HSE06 run on InGaZnO4 in P2/m, #10, Fe dopant on a Ga site (Fe(Ga)), Ga and Zn ordered in rows, charge +1, spin 2, about Cs symmetry, nucleus: Zn with 4 O at 1.97 to 2.00 Å, 3.33 Å from the atom with the most spin, mean of 2 alike (remark: the isotropic part lacks core polarization) finished: ⁶⁷Zn isotropic hyperfine interaction A_iso = 1.48 MHz, ⁶⁷Zn anisotropic hyperfine constant b (A∥ = a + 2b) = 0.29 MHz
PBEsol on HSE06 geometries run on wurtzite ZnO in P63mc, #186, N dopant on an O site neighboring a N dopant on an O site (N(O)–N(O)), charge -1, spin 1/2, about Cs symmetry, nucleus: Zn with 1 N at 1.93 Å and 3 O at 2.00 to 2.01 Å, 1.93 Å from the atom with the most spin, mean of 2 alike (remark: the isotropic part lacks core polarization) finished: ⁶⁷Zn isotropic hyperfine interaction A_iso = -13.6 MHz, ⁶⁷Zn anisotropic hyperfine constant b (A∥ = a + 2b) = -1.65 MHz
DD-PBE0 on HSE06 geometries run on α-Al2O3, Zn dopant on an Al site (Zn(Al)), charge +1, spin 1, about C3 symmetry, nucleus: Zn with 6 O at 1.93 to 2.08 Å, part of the defect, 2.08 Å from the atom with the most spin (remark: the isotropic part lacks core polarization) finished: ⁶⁷Zn isotropic hyperfine interaction A_iso = -74.7 MHz, ⁶⁷Zn anisotropic hyperfine constant b (A∥ = a + 2b) = -0.39 MHz
PBEsol on HSE06 geometries run on diamond cubic Si in Fd-3m, Zn on Si's site next to a vacancy of Si, charge -1, spin 1/2, about Cs symmetry, nucleus: Zn with 6 Si at 2.72 to 2.78 Å, part of the defect, 2.78 Å from the atom with the most spin (remark: the isotropic part lacks core polarization) finished: ⁶⁷Zn isotropic hyperfine interaction A_iso = -17.3 MHz, ⁶⁷Zn anisotropic hyperfine constant b (A∥ = a + 2b) = 1.59 MHz